Task: estimate the GGA-PBEsol result for neutral In on the Zn site in scandium indium zinc selenide ScInZnSe$_3$ (Cmcm, No. 63) (36 atoms per supercell, pure elements as reference).
Answer: formation energy 1.47 eV

Q: What does PET-MAD-S 1.6 (machine-learned potential) give for the neutral Se vacancy (site 4 of 4) in ordered Hf$_{0.8}$Zr$_{0.2}$S$_{1.2}$Se$_{0.8}$ (P3m1, No. 156) (45 atoms per supercell, pure elements as reference) (remark: doubtful: it includes the strain energy of another functional's geometry)?
A: The formation energy is 3.38 eV.

Q: What does r²SCAN+D3(BJ)-ATM+SOC give for neutral Al on the Ga site (site 2 of 5) in ordered Ga$_{0.875}$Al$_{0.125}$Sb (Pmm2, No. 25) (32 atoms per supercell, pure elements as reference) (remark: doubtful: it includes the strain energy of another functional's geometry)?
A: The formation energy is -0.04 eV.

Q: What does rSCAN give for the neutral Sb vacancy in Sc$_4$SnC$_2$Sb (P$\bar{6}$m2, No. 187) (32 atoms per supercell, pure elements as reference) (remark: doubtful: it includes the strain energy of another functional's geometry)?
A: The formation energy is 1.57 eV.

Q: What does r²SCAN give for the neutral Mg vacancy in ordered Mg$_{0.25}$Hg$_{0.75}$Te (Pmn2$_1$, No. 31) (32 atoms per supercell, pure elements as reference)?
A: The formation energy is 3.35 eV.

Q: What does PET-OMAD-S (machine-learned potential) give for the neutral Ta vacancy (site 2 of 2) in zirconium tantalum carbide ZrTa$_3$C$_4$ (R$\bar{3}$m, No. 166) (32 atoms per supercell, pure elements as reference)?
A: The formation energy is 4.85 eV.

Task: estimate the r²SCAN+D3(BJ)+SOC result for a neutral Mg vacancy (8-fold site) in Mg3La4Zn (P4/mmm) (32-atom cell, from the pure elements) (remark: doubtful: it includes the strain energy of another functional's geometry).
Answer: formation energy 1.42 eV

Q: What does r²SCAN+D3(BJ)-ATM give for the neutral Sr vacancy in Sr$_2$Zn$_3$Ga$_5$ intermetallic (P$\bar{4}$m2, No. 115) (30 atoms per supercell, pure elements as reference)?
A: The formation energy is 3.51 eV.

Q: What does r²SCAN+D3(BJ) give for the neutral Al vacancy (site 3 of 4) in ordered Ga$_{0.5}$Al$_{0.5}$As$_{0.125}$Sb$_{0.875}$ (P1, No. 1) (32 atoms per supercell, pure elements as reference) (remark: doubtful)?
A: The formation energy is 2.72 eV.

Task: estimate the r²SCAN result for the neutral Ti vacancy (site 2 of 2) in ordered TiFeRhGa$_{0.5}$Al$_{0.5}$ (P$\bar{4}$m2, No. 115) (32 atoms per supercell, pure elements as reference) (remark: doubtful).
Answer: formation energy 3.29 eV

Q: What does HSE give for the neutral N vacancy (site 2 of 3) in Ti$_5$NbC$_3$N$_3$ (P3m1, No. 156) (48 atoms per supercell, pure elements as reference) (remark: doubtful: it includes the strain energy of another functional's geometry)?
A: The formation energy is 1.69 eV.

Q: What does rMS-RPBEl give for the neutral Al vacancy (next to 6 Al, 2 Nb and 4 Ti) in Ti$_3$Nb$_3$Al$_{10}$ intermetallic (Cmmm, No. 65) (32 atoms per supercell, pure elements as reference) (remark: doubtful: it includes the strain energy of another functional's geometry)?
A: The formation energy is 2.58 eV.

Task: estimate the r²SCAN+SOC result for a neutral Pd vacancy in La3Pd (Cmcm) (24-atom cell, Pd-rich) (remark: doubtful: it includes the strain energy of another functional's geometry).
Answer: formation energy 2.02 eV

Q: What does r²SCAN+rVV10 give for the neutral Cu self-interstitial in CuI$_2$O$_6$ (P2$_1$/m, No. 11) (36 atoms per supercell, pure elements as reference)?
A: The formation energy is 0.83 eV.

Q: What does PET-OMAD-S (machine-learned potential) give for the neutral Sc vacancy in scandium hafnium nitride Sc$_2$HfN$_3$ (P$\bar{3}$m1, No. 164) (24 atoms per supercell, pure elements as reference)?
A: The formation energy is 5.15 eV.

Task: estimate the AM05 result for the neutral Bi vacancy in BaCuBi intermetallic (P$\bar{6}$m2, No. 187) (24 atoms per supercell, pure elements as reference).
Answer: formation energy 3.06 eV

Task: estimate the r²SCAN+SOC result for a neutral Sc vacancy (12-fold site) in Sc5Ga2Te (Fmmm) (32-atom cell, from the pure elements) (remark: doubtful: it includes the strain energy of another functional's geometry).
Answer: formation energy 1.65 eV

Task: estimate the rVV10 result for a neutral Se-on-W antisite (next to 6 S) in WMoSSe3 (P-6m2) (36-atom cell, from the pure elements).
Answer: formation energy 4.85 eV

Q: What does BEEF-vdW give for the neutral Zn vacancy (8-fold site) in Sc$_3$Pt$_2$Zn$_9$ intermetallic (C2/m, No. 12) (28 atoms per supercell, pure elements as reference) (remark: doubtful: it includes the strain energy of another functional's geometry)?
A: The formation energy is 0.30 eV.

Q: What does PET-OMAD-S (machine-learned potential) give for neutral Au on the Cu site (next to 1 Au and 11 Cu) in AuCu$_4$ intermetallic (Immm, No. 71) (in the copper-rich limit, using a cell of 35 atoms)?
A: The formation energy is -0.05 eV.

Task: estimate the MACE-MPA-0 (machine-learned potential) result for neutral Te on the Se site (site 1 of 2) in PtSeTe (P$\bar{3}$m1, No. 164) (36 atoms per supercell, pure elements as reference) (remark: doubtful: it includes the strain energy of another functional's geometry).
Answer: formation energy 0.08 eV

Task: estimate the HSE result for a neutral W vacancy (14-fold site) in WMo (R3) (32-atom cell, W-rich) (remark: doubtful: it includes the strain energy of another functional's geometry).
Answer: formation energy 4.16 eV

Task: estimate the r²SCAN result for the neutral Ti vacancy (11-fold site) in Ti$_5$GeSi$_2$ (Fmmm, No. 69) (32 atoms per supercell, pure elements as reference).
Answer: formation energy 2.86 eV

Q: What does r²SCAN give for the neutral F vacancy in K$_2$VFCl$_4$ (P4/mmm, No. 123) (32 atoms per supercell, pure elements as reference)?
A: The formation energy is 4.84 eV.

Task: estimate the r²SCAN+SOC result for neutral Bi on the As site in palladium bismuth arsenide Pd$_5$BiAs (P4/mmm, No. 123) (28 atoms per supercell, pure elements as reference).
Answer: formation energy 1.64 eV

Q: What does optB88-vdW give for neutral Ge on the Ti site (next to 4 Ge and 1 Si) in ordered TiVGe$_{0.5}$Si$_{0.5}$ (P4mm, No. 99) (24 atoms per supercell, pure elements as reference) (remark: doubtful: it includes the strain energy of another functional's geometry)?
A: The formation energy is 3.45 eV.

Q: What does GGA-PBEsol give for the neutral Sr vacancy in strontium gold antimonide Sr$_2$AuSb (Fm$\bar{3}$m, No. 225) (32 atoms per supercell, pure elements as reference) (remark: doubtful)?
A: The formation energy is 2.99 eV.

Q: What does HSE give for neutral N on the C site (next to 3 Hf and 3 Ta) in Hf$_2$TaC$_2$N (P3m1, No. 156) (54 atoms per supercell, pure elements as reference) (remark: doubtful: it includes the strain energy of another functional's geometry)?
A: The formation energy is -0.96 eV.

Q: What does HSE give for the neutral Sc self-interstitial in scandium indium oxide Sc$_3$InO$_2$ (Pmmn, No. 59) (24 atoms per supercell, pure elements as reference) (remark: doubtful: it includes the strain energy of another functional's geometry)?
A: The formation energy is 4.71 eV.

Task: estimate the r²SCAN+D3(BJ)-ATM result for a neutral Te-on-Se antisite in YAgSeTe (Cmm2) (32-atom cell, from the pure elements).
Answer: formation energy 0.76 eV

Q: What does r²SCAN give for a neutral As vacancy (site 1 of 4) in In5Al3As4Sb4 (R3m) (48-atom cell, from the pure elements)?
A: The formation energy is 3.54 eV.

Task: estimate the r²SCAN+SOC result for neutral Hf on the Ba site in barium hafnium arsenide BaHfAs$_2$ (R$\bar{3}$m, No. 166) (28 atoms per supercell, pure elements as reference) (remark: doubtful: it includes the strain energy of another functional's geometry).
Answer: formation energy 2.42 eV